Calculations on the reaction CHCHCHCCCHO* + O* → CHCHCHCCCO* + OH* on the Ru(101̄1) surface with r2SCAN+rVV10//rev-vdW-DF2 (remark: not checked against measurements) yield a reaction energy (each species adsorbed separately) of 0.62 eV.
Calculations on the etch step *IrF3 + *F → IrF4(g) (the Ir is an adatom, and takes F from the terrace) on Ir(111) + 8.8 F nm⁻² (terrace) (1.02 nm² supercell) with r2SCAN+rVV10 (remark: not checked against measurements) yield a reaction energy (to the adsorbed products, before desorption) of 0.54 eV and a reaction energy (to the adsorbed product in its lowest form found) of 0.48 eV.
Calculations on on Mo(110), the step Mo(cyclo-CCHCHCHCHCH)(C₆H₆)(a) → Mo(C₆H₆)(a) + cyclo-CCHCHCHCHCH(a) with r2SCAN+rVV10//rev-vdW-DF2 (remark: this method puts whole depositions too far uphill) yield a reaction energy (each species adsorbed separately) of 0.29 eV.
Calculations on the surface step TiI₄* + AlI₃* → AlI₄* + TiI₃* on the aluminum-terminated (110) face of Al₃Ti with optB88-vdW//rev-vdW-DF2 (remark: this method puts whole depositions too far uphill; a pose with a barely broken bond is lower) yield a reaction energy (each species adsorbed separately) of 0.83 eV.
With r2SCAN+rVV10//rev-vdW-DF2, we obtain for the reaction CCHC(O)CHC* → CCHCO* + CHC* on Rh(211) (remark: not checked against measurements; the slab's lower magnetic state isn't used) a reaction energy (each species adsorbed separately) of -0.81 eV.
With rev-vdW-DF2//r2SCAN+rVV10, we obtain for the reaction Ru(acac)2(CO)2 → Ru(acac)(CO)2* + acac* (Ru(acac)2(CO)2 = bis(acetylacetonato)dicarbonylruthenium) on clean (110) surface of tungsten (surface cell area 1.48 nm²) (remark: not checked against measurements) a reaction energy (from the separated reactants to the adsorbed products) of -5.26 eV.
With RPBE//rev-vdW-DF2, we obtain for the reaction Ni(Cp)* → Ni* + (Cp)* on Ni/Si-terminated NiSi(111) (remark: this method puts whole depositions too far uphill) a reaction energy (each species adsorbed separately) of -0.02 eV.
Calculations on the reaction Ru(EtCp)2 → C14H17Ru* + H* (by C-H scission, on the surface's metal atoms; Ru(EtCp)2 = bis(ethylcyclopentadienyl)ruthenium) at a full inhibitor layer of bis(dimethylamino)dimethylsilane (bound by SiMe2(NMe2)2 → SiC4H12N* + C2H6N*; 1.1 per nm²) on clean TiN(100) surface (surface cell area 1.78 nm²) with rev-vdW-DF2//r2SCAN+rVV10 (remark: not checked against measurements; other bonds change too) yield a reaction energy (from the separated reactants to the adsorbed products) of 0.77 eV.
With r2SCAN+rVV10//rev-vdW-DF2, we obtain for the reaction N2* → 2 N* on Si-terminated C54-TiSi2(111) (remark: not checked against measurements) a reaction energy (each species adsorbed separately) of -2.16 eV.
Calculations on the reaction Ta(NH2)F4* → Ta(HF)(NH)F3* on N-terminated ε-TaN(10-11) with RPBE//rev-vdW-DF2 (remark: this method puts whole depositions too far uphill) yield a reaction energy (each species adsorbed separately) of 0.71 eV.
Calculations on *Si₃H₈ → *SiH₃SiH₂SiH₂ + *H on t-MoSi₂(112) (tetragonal phase, Si-terminated) with RPBE//rev-vdW-DF2 (remark: not checked against measurements) yield a reaction energy (each species adsorbed separately) of -1.14 eV.
Calculations on the reaction Al(C2H5)(EtCp)* → Al(C2H5)* + (EtCp)* on Al-terminated RuAl(100) with optB88-vdW//rev-vdW-DF2 (remark: this method puts whole depositions too far uphill) yield a reaction energy (each species adsorbed separately) of 0.29 eV.